Al at the Ti position in 1T-TiS<sub>2</sub> (1 out of 9) was studied in r²SCAN+D3(BJ), where its DOS near E<sub>F</sub> (about ±0.4 eV) equals 0.147 states/eV per atom.
A neutral O vacancy (next to 2 Ir and 1 Rh) in RhIrO<sub>4</sub> (rhodium iridium oxide) (Cmmm, orthorhombic) (24-atom host supercell) was studied in PBE, where its DOS near E<sub>F</sub> (about ±0.4 eV) equals 0.514 states/eV per atom.
Within r²SCAN+SOC, As at the Ge position (next to 3 Ge and 1 Sn) in SnGe<sub>2</sub> (tin germanide) (P3m1, trigonal) (1 out of 16) is found to have a DOS near E<sub>F</sub> (about ±0.4 eV) of 0.117 states/eV per atom.
Bi at the Hf position (5-fold site) in Hf<sub>4</sub>N<sub>3</sub> (hafnium nitride) (I4/mmm, tetragonal) (25% Bi-doped) was studied in PBE, where its DOS near E<sub>F</sub> (about ±0.4 eV) equals 0.516 states/eV per atom.
A neutral Os antisite on the As site in skutterudite Os<sub>4</sub>LaAs<sub>12</sub> (34-atom host supercell) was studied in PBEsol, where its DOS near E<sub>F</sub> (about ±0.4 eV) equals 0.214 states/eV per atom.
Within PBE, Ti2Sn (P63/mmc) (remark: doubtful: the average over energy may be far from the value at the Fermi level itself, and can even change the other way) is found to have a DOS near E<sub>F</sub> (about ±0.4 eV) of 0.900 states/eV per atom.
Within r²SCAN, a neutral Ti vacancy (site 6 of 8) in Ti<sub>2</sub>SiGe (Pm, monoclinic) (32-atom host supercell) is found to have a DOS near E<sub>F</sub> (about ±0.4 eV) of 0.539 states/eV per atom.
Within TPSS, B at the C position in AlZr<sub>2</sub>C MAX phase (1 out of 8) is found to have a DOS near E<sub>F</sub> (about ±0.4 eV) of 0.430 states/eV per atom.